Calculated properties

| Formula | Space group | expt. | Functional | Formation enthalpy [eV atom⁻¹] |
|---|---|---|---|---|
| K2NbSbO6 | Fm-3m | - | DFT (PBE) | -2.06 |
| intermetallic AuCu | #194 | AuCu (phase not stated): formation enthalpy -4.46 kcal/mol (298.15 K) | MACE-MPA-0 (machine-learned potential) | 0.21 |